First-principles data

crystal  space group  case  theory  result
Ti3Cu  P4/mmm  -  r2SCAN+rVV10  density of electronic states g(E) within roughly 0.2 eV on either side of the Fermi level 0.841 states/eV per atom; average band velocity magnitude at EF 2.177 10⁵ m/s
TiTaMo₂  #99  (110) surface, 11.1 Å thick layer  r2SCAN+SOC  density of electronic states g(E) within roughly 0.2 eV on either side of the Fermi level 0.936 states/eV per atom
TaWCN  P-6m2  (11-20) surface, 5.8 Å film  HSE06  density of electronic states g(E) within roughly 0.2 eV on either side of the Fermi level 0.372 states/eV per atom
Nb₈Ru  -  (101)-oriented film, roughly 9 Å in thickness, a {310} face of the cubic parent, outermost niobium substituted with tantalum  PBEsol  density of electronic states g(E) within roughly 0.2 eV on either side of the Fermi level 1.011 states/eV per atom
Mn₄RhCo₃  #139  (100) surface, 6.1 Å thick layer  PBEsol  density of electronic states g(E) within roughly 0.2 eV on either side of the Fermi level 1.204 states/eV per atom; DOS spin polarization near EF 28.36 %; highest spin moment of any atom 3.356 μB
RuRh3  I4/mmm  -  PBEsol  density of electronic states g(E) within roughly 0.2 eV on either side of the Fermi level 1.193 states/eV per atom; average band velocity magnitude at EF 4.938 10⁵ m/s; modulus of rigidity (Hill average) 190.7 GPa; Hill-averaged Young's modulus 474.7 GPa; elastic tensor component C11 499.2 GPa; elastic tensor component C12 217.2 GPa
Ta₄Ir  #87  (100) surface, 10.7 Å thick layer  PBEsol  density of electronic states g(E) within roughly 0.2 eV on either side of the Fermi level 0.933 states/eV per atom
Sc2SiS  -  (11-20) film, about 7 Å thick ({110} on the underlying cubic axes), with Ga for the outermost Sc  PBEsol  density of electronic states g(E) within roughly 0.2 eV on either side of the Fermi level 0.355 states/eV per atom